Q: What does a search for surface states (r2SCAN+rVV10) give for luzonite-type As4GaIn3 in P-43m?
A: The calculated reach of empty surface states into the gap is 0.00 eV, the calculated reach of filled surface states into the gap is 0.00 eV and the calculated part of the gap that surface states fill is 0.00 eV.